DFT results

Q: What does r²SCAN + T-matrix and Boltzmann transport give for Cd on C's site in 3C-SiC in F-43m (charge +4, no free-carrier scattering, 1e20 defects/cm³) (remark: this method missed its lab check on dopants that give free carriers; the defect's scattering is probably a little low)?
A: The mean phonon-defect scattering rate (2 THz) is 14 ns⁻¹, the mean phonon-defect scattering rate (3 THz) is 5.4 ns⁻¹, the mean phonon-defect scattering rate (4 THz) is 10 ns⁻¹, the mean phonon-defect scattering rate (6 THz) is 39 ns⁻¹, the mean phonon-defect scattering rate (8 THz) is 150 ns⁻¹ and the mean phonon-defect scattering rate (12 THz) is 150 ns⁻¹.

Task: estimate the HSE06 (partly with r²SCAN force constants) + T-matrix and Boltzmann transport result for Ta on Ga's site in beta-Ga2O3 in C2/m (octahedral Ga site, charge +2, no free-carrier scattering, 1e20 defects/cm³) (remark: the same calculation in r2SCAN missed its lab check on dopants that give free carriers; the defect's scattering is probably a little low).
Answer: mean phonon-defect scattering rate (1.5 THz) 8.2 ns⁻¹, mean phonon-defect scattering rate (2 THz) 70 ns⁻¹, mean phonon-defect scattering rate (3 THz) 180 ns⁻¹, mean phonon-defect scattering rate (4 THz) 100 ns⁻¹ and mean phonon-defect scattering rate (6 THz) 86 ns⁻¹

Task: estimate the r²SCAN + T-matrix and Boltzmann transport result for gold at the zinc position (Au_Zn) in GaInZnO4 in R3m, No. 160 (ordered host, 1×10²⁰ defects per cm³ in charge state +1, excluding free-carrier scattering) (remark: this method missed its lab check on dopants that give free carriers; the defect's scattering is probably a little low; the real, disordered material conducts heat much less well).
Answer: mean phonon-defect scattering rate (0.5 THz) 0.041 ns⁻¹, mean phonon-defect scattering rate (1 THz) 0.80 ns⁻¹, mean phonon-defect scattering rate (1.5 THz) 6.7 ns⁻¹, mean phonon-defect scattering rate (2 THz) 85 ns⁻¹, mean phonon-defect scattering rate (3 THz) 75 ns⁻¹ and mean phonon-defect scattering rate (4 THz) 77 ns⁻¹

Q: What does HSE06 (partly with r²SCAN force constants) + T-matrix and Boltzmann transport give for fluorine at the phosphorus position (F_P) in zinc-blende GaP (1×10²⁰ cm⁻³ neutral defects, fluorine relaxed off-site into a vacancy–interstitial-like configuration) (remark: the same calculation in r2SCAN missed its lab check)?
A: The mean phonon-defect scattering rate (0.5 THz) is 0.038 ns⁻¹, the mean phonon-defect scattering rate (1 THz) is 0.74 ns⁻¹, the mean phonon-defect scattering rate (1.5 THz) is 5.9 ns⁻¹, the mean phonon-defect scattering rate (2 THz) is 61 ns⁻¹ and the mean phonon-defect scattering rate (3 THz) is 69 ns⁻¹.

Q: What does r²SCAN + T-matrix and Boltzmann transport give for Y on Si's site in β-Si3N4 in P63/m (charge -1, no free-carrier scattering, 1e20 defects/cm³) (remark: this method missed its lab check on dopants that give free carriers; the defect's scattering is probably a little low; this method makes the pure crystal's conductivity far too high)?
A: The mean phonon-defect scattering rate (2 THz) is 11 ns⁻¹, the mean phonon-defect scattering rate (3 THz) is 340 ns⁻¹, the mean phonon-defect scattering rate (4 THz) is 440 ns⁻¹, the mean phonon-defect scattering rate (6 THz) is 200 ns⁻¹, the mean phonon-defect scattering rate (8 THz) is 190 ns⁻¹ and the mean phonon-defect scattering rate (12 THz) is 160 ns⁻¹.

Task: estimate the HSE06 (partly with r²SCAN force constants) + T-matrix and Boltzmann transport result for a substitutional nickel impurity (Ni_C) in cubic diamond (C) (charge state -1, 3 unpaired electrons, free-carrier scattering neglected, defect concentration 1 × 10²⁰ cm⁻³) (remark: the same calculation in r2SCAN missed its lab check on dopants that give free carriers; leaves out scattering by the defect's spin or reorientation; from a small supercell, whose images affect the defect strongly).
Answer: mean phonon-defect scattering rate (4 THz) 1.2 ns⁻¹, mean phonon-defect scattering rate (6 THz) 18 ns⁻¹, mean phonon-defect scattering rate (8 THz) 690 ns⁻¹, mean phonon-defect scattering rate (12 THz) 66 ns⁻¹, mean phonon-defect scattering rate (16 THz) 99 ns⁻¹ and mean phonon-defect scattering rate (24 THz) 100 ns⁻¹